Simulation summary

| compound | method | remark | desorption rate constant at 200 °C, log10(k/s⁻¹) | desorption rate constant at 300 °C, log10(k/s⁻¹) | desorption rate constant at 400 °C, log10(k/s⁻¹) |
|---|---|---|---|---|---|
| surface-bound CH3N(CH3)CHCH2 on aluminum-terminated Ni2Al3(10-11) | detailed balance with unit sticking on RPBE//rev-vdW-DF2 | the same calculation in rev-vdW-DF2 missed its lab check on binding energies | 7.7 | 9.7 | 11.1 |